Simulation summary

Task: estimate the r2SCAN+rVV10 result for C10H13ClN4O [Cc].
Answer: mean electron effective mass 11.00 electron masses

Task: estimate the r²SCAN result for BiAg3S3 [R3c].
Answer: mean electron effective mass 0.48 electron masses